Computed values

r²SCAN predicts that AgCrZrS4 (space group P2/m) has a maximum integrated spin magnetization within an atomic sphere of 2.76 Bohr magnetons.
r²SCAN predicts that Hf1 Mg2 O4 (space group Fd-3m) has a Hf 5d electron count per atom (filled states) of 1.9, a normalized first moment of the occupied Hf 5d projected density of states about the VBM of -2.36 eV, an O 2p electron count per atom (filled states) of 5.2 and a normalized first moment of the occupied O 2p projected density of states about the VBM of -1.58 eV.
r²SCAN gives SrCaZn10 (space group Pmmm) a real part of the dielectric constant at a wavelength of 633 nm of -5.2 and an imaginary part of the dielectric function at 633 nm of 26.
r2SCAN+U gives KBe3VF9 (space group P-6c2) a formation energy per atom of -3.38 eV per atom.
r²SCAN gives Mo1 Os3 (space group P63/mmc) a g(EF) of 0.77 per eV per atom.
r²SCAN predicts that Cu1 Sb1 V1 (space group P4/nmm) has a Bader partial charge averaged over V sites of 0.79 e, a Bader partial charge averaged over Cu sites of -0.29 e and a Bader partial charge averaged over Sb sites of -0.51 e.
r2SCAN+rVV10 gives As1 Au2 Ba1 Se4 (space group I222) a magnitude of the As quadrupole coupling constant of 8.56 MHz, a highest ν_NQR(As) of 4.57 MHz, a main component Vzz of the EFG tensor at Se of -31.7 ×10²¹ V/m² and an electric field gradient asymmetry η at the selenium nucleus of 0.85.
r²SCAN gives Cu1 Pd2 Y3 (space group P21/m) a main component Vzz of the EFG tensor at Cu of -4.29 ×10²¹ V/m², an electric field gradient asymmetry η at the copper nucleus of 0.47, a magnitude of the Cu quadrupole coupling constant of 22.8 MHz and a highest ν_NQR(Cu) of 11.8 MHz.